Calculated properties

Calculations on Mn5Ni8Sn3 [R-3m] with r2SCAN meta-GGA yield a mean atoms-in-molecules (AIM) basin volume for Mn of 11.3 Å³, a mean atoms-in-molecules (AIM) basin volume for Ni of 13.3 Å³ and a mean atoms-in-molecules (AIM) basin volume for Sn of 16.8 Å³.
Calculations on W2FeIr9 [P4/mmm] with r2SCAN meta-GGA yield a mean atoms-in-molecules (AIM) basin volume for W of 11.7 Å³, a mean atoms-in-molecules (AIM) basin volume for Fe of 9.4 Å³ and a mean atoms-in-molecules (AIM) basin volume for Ir of 15.4 Å³.
Calculations on Y2PdPt3Si4 [No. 115] with r2SCAN meta-GGA yield a mean atoms-in-molecules (AIM) basin volume for Y of 14.9 Å³, a mean atoms-in-molecules (AIM) basin volume for Pd of 18.7 Å³, a mean atoms-in-molecules (AIM) basin volume for Pt of 24.8 Å³ and a mean atoms-in-molecules (AIM) basin volume for Si of 12.1 Å³.
With r2SCAN meta-GGA, we obtain for Zr2NbSe4 [C2/m] a mean atoms-in-molecules (AIM) basin volume for Zr of 14.4 Å³, a mean atoms-in-molecules (AIM) basin volume for Nb of 15.9 Å³ and a mean atoms-in-molecules (AIM) basin volume for Se of 27.9 Å³.